CsTcCl6 (C2/c) by r²SCAN+rVV10 (remark: the magnetic order is undecided) => largest atom-resolved magnetic moment 1.50 μB, saturation magnetic polarisation J$_s$ 0.11 T, unsigned degree of spin polarisation at E$_F$ 100 %, energy of the lowest non-ferromagnetic order relative to the ferromagnetic state 3.8 meV per magnetic atom
V$_2$Cr$_3$InS$_8$ (Cm) by r²SCAN (remark: the magnetic order is undecided) => magnetic moment per atom 0.50 μ_B/atom
LuScB$_2$O$_6$ (R-3) by HSE => calculated band gap 6.59 eV
LiSrScTe3 (Cmcm) by r²SCAN+rVV10 => calculated band gap 0.89 eV
CsGd2Pt7 (R-3m) by r²SCAN => B$_0$ 46 GPa
Ca$_2$AsN$_3$ (Cmc2$_1$) by HSE => calculated band gap 3.98 eV
KOsSbO6 (Imma) by r²SCAN => formation energy from the elements -1.44 eV per atom
Fe4MoO8 (P63mc) by r²SCAN+U => largest atom-resolved magnetic moment 3.88 μB, saturation magnetic polarisation J$_s$ 0.64 T, energy of the lowest non-ferromagnetic order relative to the ferromagnetic state -66 meV per magnetic atom
Nowotny–Juza ZnLiP by DD-r²SCANH with spin-orbit coupling => DD-r2SCANH minimum direct gap minus fundamental gap 0.59 eV
CsCrCl3 (Cc), transition: Néel by r²SCAN+U fit to orders => Curie-Weiss temperature from energy mapping 100 K, magnon bandwidth W from a fit to the energies of magnetic configurations 46 meV, spin-wave velocity (total-energy mapping) 5.8 km/s
Fe$_2$BaSi$_2$O$_8$ (P-3) by GGA-PBEsol => crystal density 3.59 g/cm^3
YRuSi (P4/nmm), no spin by r²SCAN => B$_0$ 111 GPa
ZrCeSb (I4/mmm) by r²SCAN => largest atom-resolved magnetic moment 1.22 μB, saturation magnetic polarisation J$_s$ 0.00 T, unsigned degree of spin polarisation at E$_F$ 0.0 %, energy of the lowest non-ferromagnetic order relative to the ferromagnetic state -10 meV per magnetic atom
FeMn$_2$O$_6$ (P2) by HSE => E$_g$ (HSE06) 1.56 eV
FeCoCsSe$_3$ (Ama2) by r²SCAN+rVV10 => magnetic moment per atom 0.00 μ_B/atom
Mn$_2$LiF$_6$ (Pc) by r²SCAN+U => magnetic moment per atom 1.00 μ_B/atom
IrAgF$_7$ (Imma) by r²SCAN => crystal density 4.80 g/cm^3, cohesive energy 3.34 eV per atom, D(E$_F$) 0.60 per eV per atom
SrSe$_7$O$_{15}$ (Pm), compare: mixture by LDA against the same mixture => formation energy with respect to competing phases (LDA) 56 meV/atom
MnO$_2$ (P4$_2$/m) by a study of an altermagnet's splitting in HSE06 (with r²SCAN's k-mesh correction) => average altermagnetic spin splitting (HSE06) 0.036 eV
SiO$_2$ (R-3) by r²SCAN => crystal density 1.86 g/cm^3, formation energy with respect to competing phases 16 meV/atom, cohesive energy 6.46 eV per atom [lab value: SiO2 (hexagonal): density 2650 kg/m³ (298 K); SiO2 (phase not stated): cohesive energy 1857 kJ/mol (atomisation enthalpy)]
AlLuO$_3$ (Ia-3) by HSE => volume per atom 11.3 A^3/atom
Ac6Mn4P4O7 (P-4m2) by r²SCAN => crystal density 7.23 g/cm^3, formation energy with respect to competing phases -109 meV/atom, cohesive energy 5.72 eV per atom
CrMn$_3$O$_6$ (Ibca) by r²SCAN+U => crystal density 4.98 g/cm^3, formation energy with respect to competing phases 40 meV/atom, D(E$_F$) 0.03 per eV per atom
ScTl$_3$F$_6$ (C2/c) by r²SCAN => crystal density 6.84 g/cm^3, formation energy with respect to competing phases -6 meV/atom, cohesive energy 4.43 eV per atom